At the HSE06-D3(BJ)//r²SCAN+rVV10 level, the etch reaction AlF3(s) + 3 CH4(g) → Al(CH3)3(g) + 3 HF(g) of bulk AlF3 (R-3c) (remark: only r2SCAN+rVV10 has a lab check's verdict) shows an overall reaction energy per atom removed of 8.71 eV.